Computed values

Q: What does GGA-PBEsol give for the (100) face of Fe2NiAs in I4/mmm (7.0 Å film)?
A: The work function is 4.52 eV.

Task: estimate the optB86b-vdW result for the (100) face of YB in Cmcm (8.8 Å film).
Answer: work function 3.91 eV

Q: What does WC give for a (010) film of TiPt2 (about 8 Å thick, with Ag for the outermost Pt)?
A: The work function is 3.90 eV.

Q: What does HISS+SOC give for the (001) face of Sc2As in P4/nmm (14.8 Å film)?
A: The work function is 2.39 eV.

Task: estimate the HSE result for the (10-10) face of MnAl6Si2 in P-62m (17.7 Å film) (remark: doubtful).
Answer: work function 3.62 eV

Task: estimate the r²SCAN result for the (100) face of Ba2TaAs3 in Cmcm (19.2 Å film).
Answer: work function 2.01 eV

Q: What does optB88-vdW give for the (110) face of ordered Hf0.25Ti0.75Si in Pmc2_1 (8.3 Å film)?
A: The work function is 3.66 eV.

Task: estimate the r²SCAN result for the (010) face of Ti6CoCu5 in Cmm2 (19.4 Å film).
Answer: work function 4.30 eV

Q: What does HSE give for the (100) face of RhNi3 in I4/mmm (7.1 Å film) (remark: doubtful)?
A: The work function is 4.40 eV.

Task: estimate the r²SCAN+SOC result for the (001) face of TaSn in P2_13 (8.1 Å film).
Answer: work function 4.23 eV

Q: What does optB88-vdW give for the (10-11) surface of Co3Cu2 in R-3m (8.5 Å film)?
A: The work function is 4.58 eV.

Q: What does HSE give for the (110) surface of Mg4Sc5Al in P4/mmm (7.4 Å film)?
A: The work function is 3.88 eV.